| crystal | space group | system | functional | result |
|---|---|---|---|---|
| hexagonal TiPtGa | P63/mmc, no. 194 | - | r2SCAN meta-GGA | density 11.33 g/cm³; energy above competing phases 17 meV/atom; cohesive energy 5.29 eV/atom; states at Fermi level 0.43 per eV per atom |
| tetragonal FeSbO4 (iron antimonate) | P-421m, no. 113 | (110) face | r2SCAN meta-GGA | ionization potential 7.05 eV |
| orthorhombic B3ON2F | Pnma, no. 62 | - | DD-r2SCANH | theoretical band gap 8.32 eV |
| trigonal TaBN | P-3m1, no. 164 | - | r2SCAN+D4 | exfoliation energy 22.9 meV/Å²; exfoliation energy without the dispersion term 5.7 meV/Å² |